Q: What does r2SCAN meta-GGA give for amorphous indium zinc oxide with In:Zn = 1:2 (remark: a learned potential made the glass)?
A: The population of 3-fold Zn sites as a share of all Zn is 2 %, the population of 4-fold Zn sites as a share of all Zn is 82 %, the population of 5-fold Zn sites as a share of all Zn is 16 % and the population of 6-fold Zn sites as a share of all Zn is 0 %.

Q: What does r2SCAN meta-GGA give for amorphous gallium zinc oxide with Ga:Zn = 1:1 (remark: a learned potential made the glass)?
A: The population of 3-fold Zn sites as a share of all Zn is 2 %, the population of 4-fold Zn sites as a share of all Zn is 81 %, the population of 5-fold Zn sites as a share of all Zn is 16 % and the population of 6-fold Zn sites as a share of all Zn is 1 %.

Q: What does r2SCAN meta-GGA give for amorphous quaternary In-Hf-Zn-O oxide, In:Hf:Zn = 3:1:2 by atom count (remark: a learned potential made the glass; not checked against measurements)?
A: The population of 3-fold Zn sites as a share of all Zn is 2 %, the population of 4-fold Zn sites as a share of all Zn is 67 %, the population of 5-fold Zn sites as a share of all Zn is 29 % and the population of 6-fold Zn sites as a share of all Zn is 2 %.

Q: What does r2SCAN meta-GGA give for amorphous quaternary In-Ga-Zn-O oxide, In:Ga:Zn = 2:2:1 by atom count (remark: a learned potential made the glass)?
A: The population of 3-fold Zn sites as a share of all Zn is 3 %, the population of 4-fold Zn sites as a share of all Zn is 71 %, the population of 5-fold Zn sites as a share of all Zn is 24 % and the population of 6-fold Zn sites as a share of all Zn is 2 %.

Q: What does r2SCAN meta-GGA give for amorphous quaternary In-Ga-Zn-O oxide, In:Ga:Zn = 3:1:1 by atom count (remark: a learned potential made the glass)?
A: The population of 3-fold Zn sites as a share of all Zn is 4 %, the population of 4-fold Zn sites as a share of all Zn is 75 %, the population of 5-fold Zn sites as a share of all Zn is 20 % and the population of 6-fold Zn sites as a share of all Zn is 1 %.

Q: What does r2SCAN meta-GGA give for amorphous quaternary In-W-Zn-O oxide, In:W:Zn = 3:1:2 by atom count (remark: a learned potential made the glass; not checked against measurements)?
A: The population of 3-fold Zn sites as a share of all Zn is 2 %, the population of 4-fold Zn sites as a share of all Zn is 71 %, the population of 5-fold Zn sites as a share of all Zn is 25 % and the population of 6-fold Zn sites as a share of all Zn is 2 %.